First-principles data

Calculations on CaF2-type CoSi2 (111) (18.6 Å film) with optB86b-vdW (remark: doubtful: it includes the strain energy of another functional's geometry) yield a surface energy of 1.73 J/m2.

With DFT (PBE), we obtain for Ta2VC3 (010) (space group Immm, No. 71) (8.7 Å film) (remark: doubtful: it includes the strain energy of another functional's geometry) a surface energy of 1.34 J/m2.

With MACE-MPA-0 (machine-learned potential), we obtain for EuGe2-type CaSi2 (11-20) (space group P-3m1, No. 164) (7.8 Å film) a surface energy of 0.78 J/m2.

Calculations on the (11-20) surface of ScInN2 (space group R-3m) (4.9 Å film) with PET-OMat-S (machine-learned potential) yield a surface energy of 2.04 J/m2.